Formula, Space group, System, Method, Remark, Result
zinc blende GaAs, "F-43m, #216", "gallium vacancy neighboring silicon replacing gallium (V_Ga–Si_Ga), net charge 0, spin quantum number 1, approx. C1 local symmetry", DD-PBE0 on HSE06 geometries, the ground state is unsure, net spin on all the As atoms 1.71 electrons; net spin on all the Ga atoms 0.28 electrons; net spin on all the Si atoms 0.01 electrons
hexagonal GaN, -, "phosphorus replacing nitrogen neighboring arsenic replacing nitrogen (P_N–As_N), spin-1/2 center with charge +1 and roughly C1 symmetry", PBEsol on HSE06 geometries, -, net spin on all the As atoms 0.26 electrons; net spin on all the Ga atoms 0.20 electrons; net spin on all the N atoms 0.32 electrons; net spin on all the P atoms 0.23 electrons